At the DFT (PBE) level, a (010) slab of ordered In0.5Ga0.5N (Pmc21) (t_film = 5.8 Å) shows an ionization energy of 5.0 eV.
At the PET-OMat-S (machine-learned potential) level, a (11-20) slab of NiAs-type chromium monoantimonide (t_film = 6.0 Å) shows a surface energy of 1.1 J/m2.
At the r2SCAN meta-GGA level, the (010) surface of LaTaO4 (P2/c) (5.7 Å film) shows a surface energy of 0.7 J/m2.
According to DFT (PBEsol), a (100) slab of ordered NiGe0.5Si0.5 (Pmn21) (t_film = 10.2 Å) has a calculated band gap of 0.0 eV.
At the DFT (PBEsol) level, ordered Cs0.75Rb0.25F (Pm-3m) shows a volume of 25 Å³/atom.
According to DFT (PBE), a (11-20) slab of ordered InP0.5As0.5 (P3m1) (t_film = 4.2 Å) has an electron affinity of 3.4 eV.
According to DFT-LDA, neutral cadmium on the magnesium site (site 1 of 2) in Mg2CdZn3O6 (P3m1) (36-atom supercell, elemental reference states) (remark: doubtful: it includes the strain energy of another functional's geometry) has a formation energy of 2.9 eV.
At the revPBE+D3 level, a (11-20) slab of ordered CdS0.6Se0.4 (R3m) (t_film = 4.3 Å) shows an ionization energy of 5.9 eV.
At the DFT-LDA level, a 2D sheet of carbon (Fmmm) (2-layer stack) (remark: doubtful: it includes the strain energy of another functional's geometry) shows a cleavage energy of 0.1 J/m2.
According to DFT (PBE), a (110) slab of CoPt2Ni (Pmmm) (t_film = 6.5 Å) has a net magnetic moment of 0.9 μB/atom.
According to DFT (PBE), PtPdGe2 (Pmn21) has a volume of 17 Å³/atom.
At the DFT (PBEsol) level, a neutral Ge-on-C antisite in Si4Ge3C (P-43m) (64-atom cell) shows a mean outward shift of the defect site's first shell of neighbours of 0.393 Å and a largest shift of a host atom of 0.393 Å.
At the HSE06 hybrid DFT level, Cd3Zn3Se3Te2S (Cm) shows a calculated band gap of 1.9 eV.
At the r2SCAN meta-GGA level, Fe substituting for Ga (site 1 of 3) in Ga5AlN6 (R3) (10% Fe) shows a lattice constant a of 5.504 Å, a lattice constant c of 15.49 Å, a mean distance from the doped site to its 4 nearest neighbours of 1.972 Å and a change in volume per atom of 0.281 %.
According to BLYP, BaMo6S8 (R-3) (remark: doubtful: the average over energy may be far from the value at the Fermi level itself, and can even change the other way) has a density of states within about 0.4 eV of the Fermi level of 0.484 states/eV per atom.
At the HSE06@PBE level, the (100) surface of R-Nb2O5 (C2/m) (19.3 Å film) shows a calculated smallest direct gap of 3.956 eV. As measured, bulk Nb2O5 (orthorhombic, Pbam) has a band gap of 3.5 eV.